Calculated properties

A neutral manganese-on-cobalt antisite (Mn(Co)) in Mn2CoPtNi2Al2 (P-4m2, no. 115) (32-atom simulation cell, with respect to the elemental phases) was studied in r²SCAN (remark: doubtful: it includes the strain energy of another functional's geometry), where its formation energy equals 1.4 eV.

Within r²SCAN, a neutral titanium-on-zirconium antisite (Ti(Zr)) in ZrTi3N2 (Amm2, no. 38) (calculated in a cell of 24 atoms) is found to have a density of states within about 0.4 eV of the Fermi level of 0.495 states/eV per atom.

the Ag5Cu4(010) surface (Fmm2, no. 42) (11.8-Å-thick slab) was studied in r²SCAN, where its mean distance to the nearest neighbour equals 2.583 Å, its distance between the film's outermost nuclei equals 9.954 Å and its shortest distance between two atoms equals 2.440 Å.

Within HSE06, a neutral V-on-Cu antisite in AgCu3V4O12 (Im-3) (40-atom cell) (remark: doubtful: the cells may be in different spin or electronic states, so their differences needn't come from the stated change) is found to have a density of states within about 0.4 eV of the Fermi level of 0.003 states/eV per atom.

The (101) surface of AuAgIn4 (P4/mmm) (15.1 Å film) was studied in r²SCAN, where its mean distance to the nearest neighbour equals 2.835 Å, its distance between the film's outermost nuclei equals 13.28 Å and its shortest distance between two atoms equals 2.812 Å.

Within HISS, the GaAl2As3(100) surface (Pmn2_1, no. 31) (10.0-Å-thick slab) is found to have a calculated band gap of 1.7 eV.

Within HSEsol, the (11-20) surface of BaLaNi2As2 (P-3m1) (8.2 Å film) is found to have a calculated band gap of 0.0 eV.

The (100) surface of TiAg4 (I4/m) (6.4 Å film) was studied in vdW-DF-cx (remark: doubtful: it includes the strain energy of another functional's geometry), where its surface energy equals 2.0 J/m².